Computed values

r2SCAN shifted to the HSE06 gap predicts that yttrium silver sulfide (Y5AgS8) (space group No. 82) has an absorption threshold for vertical transitions at α = 1 μm⁻¹ of 2.93 eV, a theoretical blueshift of the absorption onset from the bandgap of 0.37 eV, an absorption threshold for vertical transitions at α = 10 μm⁻¹ of 3.54 eV, an absorption coefficient at 589 nm from direct transitions of 0.00 per μm and an ideal solar conversion efficiency of a 0.5 micron thick PV cell without phonon-assisted absorption of 4.6 %.